Simulation summary

conversion of adsorbed Mo(acac)3 into adsorbed Mo(acac)2 plus adsorbed acac on Mo(110) covered beforehand with 8.0 CO per nm², 1.75 nm² cell, acac: acetylacetonate | RPBE//rev-vdW-DF2 (remark: a lower path may have been missed; the reactant is unbound in this method, so this means little) | forward activation barrier from the adsorbed reactant: 0.65 eV
gas-phase dissociation Hf(SiH3)(NMe2)3⁻ → Hf(SiH3)(NMe2)2⁻ + NMe2 | ωB97M-V//ωB97X-D3(BJ) (remark: not checked against measurements; a ground state's spin is unsure; spin-contaminated; the ion is at best metastable; a dipole-bound anion wouldn't show in this basis) | dissociation energy at 0 K: 3.84 eV
N$_2$OSi$_2$ (space group Cmc2$_1$), substitutional Na on the Si site ($\mathrm{Na_{Si}}$) | DD-RSH-CAM (remark: this charge state isn't settled) | magnitude of the Na displacement from its lattice site for defect charge -1: 2.26 angstrom
solid Zn2(C6H14O2PSe2)4 (C6H14O2PSe2 has SMILES CC(C)OP(=[Se])([Se-])OC(C)C), molecular solid crystallizing in C2/c, primitive cell containing 2 formula units | rev-vdW-DF2 | Zn-Se bond length (avg.): 2.485 angstrom | shortest non-bonded Se...H distance between molecules: 2.74 angstrom | closest approach of hydrogen atoms in different molecules: 2.26 angstrom | shortest non-bonded C...H distance between molecules: 2.85 angstrom
MoN (space group Pnma), substitutional Na on the Mo site ($\mathrm{Na_{Mo}}$) | RPBE on r²SCAN geometries (remark: not checked against measurements; the perfect host can distort, which makes this less sure) | defect formation energy of dissolved Na, chemical potentials fixed by bulk Na and bulk Mo: 0.82 eV
H_i in a-In-Ga-Mg-O (In:Ga:Mg = 1:1:1), number of atoms: 154, sample index: 5 | r2SCAN (remark: a learned potential made the glass; not checked against measurements) | mean relative energy of all O-site configurations vs. the lowest-energy structure found, charge +1: 1.35 eV | standard deviation of the energy over all O sites, charge +1: 0.47 eV
germanium-doped Hf$_{0.75}$Zr$_{0.25}$O$_2$ in the polar Pca2_1 phase, Ge on 6.25% of cation sites, fully relaxed (zero stress), one Hf$_{23}$Zr$_7$Ge$_2$O$_{64}$ SQS realization, single ferroelectric domain, Voigt axes 1 ∥ long lattice vector and 3 ∥ P counted from fluorite | r2SCAN (remark: not checked against measurements) | piezoelectric stress coefficient e$_{33}$: -1.77 C/m² | piezoelectric stress coefficient e$_{31}$: -2.92 C/m² | piezoelectric stress coefficient e$_{32}$: -1.74 C/m² | piezoelectric stress coefficient e$_{15}$: -0.61 C/m² | piezoelectric stress coefficient e$_{24}$: 0.75 C/m²
gaseous MoCpH(CO), name: carbonyl(cyclopentadienyl)hydridomolybdenum | CCSD(T)//ωB97X-D3(BJ) (remark: not checked against measurements) | vertical ionisation energy (VIE): 6.97 eV | adiabatic ionization energy: 6.77 eV | EA_v: 1.01 eV
superlattice of alternating (110) layers of perovskite SrTiO$_3$ and SrZrO$_3$, 2 then 2 cation planes, unstressed, s.g. Pc, a ≤ b in pseudocubic axes, monodomain, 0 K, at constant strain | r²SCAN+rVV10 with PBEsol's Born charges and ε∞ (remark: this method missed its lab check; the cell is polar, so this may be a frozen ferroelectric's response; omits the quantum motion that keeps real SrTiO3 non-polar) | lowest principal static dielectric constant: 29.8 | second-largest principal static dielectric constant: 61.0 | static dielectric constant ε$_s$ (largest principal component): 71.6
amorphous In-Zn-O with In:Zn = 1:2, O atom (neighbours Zn at 1.90 Å (which has 4 O), Zn at 1.98 Å (4 O), Zn at 2.22 Å (4 O), In at 2.32 Å (6 O)), sample 7, generated by quenching, no defect introduced, smeared by 1 eV, energy axis anchored to the peak position measured for ZnO | r²SCAN with half a core hole (remark: not checked against measurements; a learned potential made the glass) | O K-edge XANES peak height (absolute cross section, peak 1 of 3): 1.32 Mb | X-ray absorption cross-section σ at the 2nd of 3 O K-edge peaks: 0.75 Mb | maximum cross-section of the 3rd of 3 peaks in the O K-edge absorption spectrum: 0.54 Mb
AsH3 adsorbed on bare Ni(111), coverage 1.20 per nm², intact | rev-vdW-DF2 (remark: the same calculation in r2SCAN+rVV10 missed its lab check; at best metastable, as a reacted form is lower in r2SCAN+rVV10) | electronic adsorption energy ΔE$_{ads}$, exothermic negative: -1.02 eV
alpha-Al2O3 (space group R-3c), Hf on Al's site next to Hf on Al's site, charge 0, spin 1, about Ci symmetry, nucleus: Al with 6 O at 1.77 to 2.03 Å, 3.32 Å from the atom with the most spin, mean of 2 alike | PBEsol on HSE06 geometries (remark: the ground state is unsure; the isotropic part lacks core polarization) | ²⁷Al isotropic hyperfine coupling constant: 16.1 MHz | ²⁷Al dipolar hyperfine coupling b (A$_∥$ = a$_{iso}$ + 2b): 0.92 MHz
MgO (space group Fm$\bar{3}$m), substitutional Cu on the Mg site ($\mathrm{Cu_{Mg}}$), M$_{tot}$ = 2 μ_B at q = +1, M$_{tot}$ = 1 μ_B at q = 0 | r2SCAN (remark: such values missed their lab check) | 0 K emission peak width (FWHM) for capture of a CBM electron by the +1 charge state: 0.70 eV
CSi (space group F$\bar{4}$3m), S_C at the Si-core Lomer edge dislocation, Burgers vector 1/2⟨110⟩, line along ⟨110⟩, glide plane (001), core structure: 5/7 ring, one defect per 12.3 Å of line | r2SCAN (remark: the crystal between the cell's cores is strongly sheared) | nearest-neighbor distance of S at the dislocation core, charge state +2: 2.26 angstrom | q_Löwdin(S) at the dislocation core, defect charge q = +2: -0.14 e | distance r from the core center, most stable site, charge state +2: 1.1 angstrom | percentage excess in Voronoi volume, in the pristine core, at its preferred site in charge state +2: 32.7 %
gaseous Al(iPr)3, name: triisopropylaluminium | CCSD(T)//ωB97X-D3(BJ) | vertical ionisation energy (VIE): 8.56 eV | adiabatic ionization energy: 7.80 eV
adsorbate-free Rh(111), C atom (bonded to 3 H and C; one of 2 alike) of intact adsorbed HNEt2, surface coverage 1.01 nm⁻² | RPBE ΔSCF on r²SCAN+rVV10 geometries (remark: its lab check passed, but had no case like this) | C 1s core-level binding energy relative to E$_F$ (calibrated against one experimental peak): 284.68 eV